[HSE06 (relaxed in HSE06)] interstitial O in amorphous InGaZnO4 of low density (5.24 g/cm³), at a site where it rests at charge 0 as a peroxide ion, with O bonded to Ga at 1.89 Å, Zn at 2.11 Å, and O bonded to Ga at 1.93 Å, Zn at 2.18 Å (remark: a learned potential made the glass; not checked against measurements, and a related check on crystals missed; one site in one model; a lower form of another sort isn't counted): effective correlation energy U = -1.62 eV